In2GaAlAs4 (Cm), (010) surface, 10.5 Å film
functional: GGA-PBE
CBM depth below vacuum: 4.13 eV

rhombohedral Al3AsInSb3 (R3m), (11-20) facet, 17.3 Å film
functional: PBEsol+D3(BJ)
CBM depth below vacuum: 4.27 eV

I-copper tungsten sulfide (I-42m), freestanding sheet, 1 layer
functional: LDA
CBM depth below vacuum: 4.31 eV

orthorhombic GeSc2SeTe3 (Imm2), (010) facet, 8.8 Å film
functional: rev-vdW-DF2
CBM depth below vacuum: 4.29 eV

YTaO4 (P21/c), (010) surface, 9.9 Å film
functional: revTPSS
CBM depth below vacuum: 3.63 eV

rhombohedral GeSSeSn (R3m), (11-20) facet, 6.0 Å film
functional: r²SCAN
CBM depth below vacuum: 4.16 eV

monoclinic HfTiO4 (hafnium titanate) (P21), (001) facet, 10.1 Å film
functional: GGA-PBEsol
CBM depth below vacuum: 1.84 eV

monoclinic MoSTe (Cm), freestanding sheet, 2 layers
functional: LDA
CBM depth below vacuum: 4.18 eV

CsKSnCl6 (F-43m), (110) surface, 7.4 Å film
functional: GGA-PBE
CBM depth below vacuum: 4.49 eV

2H-tungsten telluride, freestanding sheet, 4 layers
functional: LDA
CBM depth below vacuum: 4.00 eV

trigonal InN3ScY (P3m1), (11-20) facet, 6.7 Å film
functional: revPBE
CBM depth below vacuum: 2.39 eV

α-LiAlO2 (R-3m), (11-20) surface, 5.7 Å film
functional: GGA-PBEsol
CBM depth below vacuum: 2.54 eV